Computed values

- ordered MoSe$_{0.5}$Te$_{1.5}$ in P-6m2, P3m1 configuration, 15% heteroatomic pairs: rev-vdW-DF2 total energy minus that of the P-3m1 configuration in which 20% of pairs are unlike 1.639 meV atom⁻¹
- ordered WS$_{0.5}$Se$_{1.5}$ in P-3m1, P-3m1 configuration, 5% heteroatomic pairs: rev-vdW-DF2 total energy minus that of the P-3m1 configuration in which 20% of pairs are unlike 0.130 meV atom⁻¹
- ordered WS$_{1.5}$Se$_{0.5}$ in P-6m2, P-6m2 configuration, 15% heteroatomic pairs: r2SCAN+D3(BJ) total energy minus that of the P-3m1 configuration in which 20% of pairs are unlike 1.175 meV atom⁻¹